## InGaZnO$_4$ in the amorphous state, O atom (of a hydroxyl; neighbours Zn at 1.94 Å (which has 4 O), In at 2.15 Å (5 O), In at 2.30 Å (5 O); H at 1.016 Å; 1.02 Å from the defect) at interstitial H (charge +1; as a hydroxyl; nearest metals In at 2.5 Å, Ga at 2.5 Å, Zn at 2.5 Å, In at 2.5 Å and In at 3.0 Å)
r2SCAN with half a core hole results
remark: such values missed their lab check; a learned potential made the glass
oxygen K-edge absorption threshold shift ΔE relative to the same atom in the absence of the defect: 1.89 eV
ΔE$_{centroid}$ (O K-edge XAS, relative to the same atom without the defect): 1.34 eV